First-principles data

[rev-vdW-DF2] ordered AlP0.5As0.5 [P-6m2, hexagonal]: density of states within about 0.4 eV of the Fermi level = 0.210 states/eV per atom